Neutral lithium in an interstitial position in α-B2CaH8 [Fddd, orthorhombic] (relative to the pure elements, supercell of 44 atoms) was studied in DFT (PBEsol), where its ΔE_f equals 0.59 eV.

A neutral Sn vacancy (site 2 of 2) in Li2SnS3 [C2/c] (24-atom cell, from the pure elements) was studied in BEEF-vdW (remark: doubtful: it includes the strain energy of another functional's geometry), where its ΔE_f equals 5.80 eV.

A neutral Cd-on-Zn antisite in Cd5ZnSe2Te4 [P3m1] (48-atom cell, from the pure elements) was studied in HSE06 hybrid DFT, where its ΔE_f equals -0.01 eV.

Within WC, neutral oxygen in an interstitial position in triclinic Pb7S6Se2Sn [P-1, triclinic] (relative to the pure elements, supercell of 32 atoms) (remark: doubtful: it includes the strain energy of another functional's geometry) is found to have a ΔE_f of -0.20 eV.

Within DFT (PBEsol), a neutral missing yttrium atom (site 2 of 2) in rhombohedral N7Sc4Y3 [R-3m, rhombohedral] (relative to the pure elements, supercell of 42 atoms) (remark: doubtful: it relaxed to a cell whose proportions differ from the given one's by over 8%) is found to have a ΔE_f of 8.83 eV.

A neutral missing nickel atom in orthorhombic NiPS [Pca21, orthorhombic] (relative to the pure elements, supercell of 24 atoms) was studied in rMS-RPBEl (remark: doubtful: it includes the strain energy of another functional's geometry), where its ΔE_f equals 2.05 eV.

Within PET-OMat-S (machine-learned potential), a neutral missing chromium atom in cubic Cr2VW [Fm-3m, cubic] (relative to the pure elements, supercell of 32 atoms) is found to have a ΔE_f of 2.95 eV.

Within DFT (PBEsol), the neutral barium self-interstitial in cubic Ba2IrO6Sc [Fm-3m, cubic] (relative to the pure elements, supercell of 30 atoms) (remark: doubtful) is found to have a ΔE_f of 7.09 eV.